{"compound": "Cu2CdSnS2Se2", "space_group": "C2", "system": "(001) plane strained biaxially by +1.5%", "method": "DFT-HSE06", "computed band gap [eV]": 0.89}
{"compound": "Ca2AgAs", "space_group": "Fm-3m", "method": "DFT-PBEsol", "bulk modulus [GPa]": 51}